Computed values

rhombohedral Ca$_2$Sn$_3$O$_8$ (R-3m) | DFT (r2SCAN) | clamped-ion dielectric permittivity ε(∞) 3.43 | min ω$_{opt}$(Γ) 100 cm-1 | max. Gamma-point phonon frequency (incl. LO/TO splitting) 659 cm-1
Hf2InC (R-3m) | DFT (r2SCAN) | mass density 11.43 g/cm3 | formation energy with respect to competing phases 27 meV/atom | atomisation energy per atom 6.48 eV/atom | electronic density of states at the Fermi level N(E$_F$) 0.23 per eV per atom [measured: Hf2InC (P63/mmc): density = 11.57 g/cm³ (theoretical density from lattice parameters)]
monoclinic LiLa$_2$NbO$_6$ (P2$_1$/c) | DFT (r2SCAN) | mass density 6.10 g/cm3 | formation energy with respect to competing phases 5 meV/atom | atomisation energy per atom 6.61 eV/atom
Tc2OsC (P-6m2) | DFT (r2SCAN) | bulk modulus B 382 GPa
Zn4MnO5 (I-4) | r²SCAN+U | modulus of rigidity 37 GPa | Young modulus 102 GPa
orthorhombic Hg$_2$Be$_3$Se$_3$ (Pmm2), gap: HSE06 | an index that was given by hand (remark: with an index that was given by hand) | best focus (BF) difference between two pitches on the photomask 9.5 nm | thickness for OD 3 at 193 nm 58 nm | photomask dense-line image contrast 99.6 % | film n at 193 nm 5.30 | extinction coefficient k of the film at 193 nm 1.58
monoclinic Sr$_{18}$NiTi$_8$O$_{36}$ (C2/m) | DFT (r2SCAN) | formation enthalpy -3.22 eV/atom
cubic BiCoTe (P2$_1$3) | hybrid DFT (HSE06) | calculated energy band gap 0.55 eV